| crystal | space group | case | method | Néel temperature T_N from a fit to the energies of magnetic orderings [K] | experimental value |
|---|---|---|---|---|---|
| FeF3 | R32 | transition: Néel | r2SCAN+U fit to orders, Monte Carlo | 342 | FeF3 (R-3c): Néel temperature = 364.8 K |